Computed values

Cu1 H9 K1 Tc1 [P$\bar{6}$m2] by DFT (r2SCAN) => atomic volume 9 Å³ per atom
Co4 Fe5 Ga1 [P6$_{3}$/mmc] by DFT (r2SCAN) => atomic volume 12 Å³ per atom
Li2 O6 Si1 Te1 [Pnn2] by DFT (r2SCAN) => atomic volume 9 Å³ per atom
Ba2 P1 [Fd$\bar{3}$m] by r2SCAN+rVV10 => atomic volume 49 Å³ per atom